Simulation summary

Zr3CBi (space group Cmcm), face: (0 1 0), rich: Bi by r2SCAN+rVV10 -> surface energy of the lowest termination of (010) at the Bi-rich limit 0.59 J/m², work function of the lowest termination of (010) at the Bi-rich limit 4.53 eV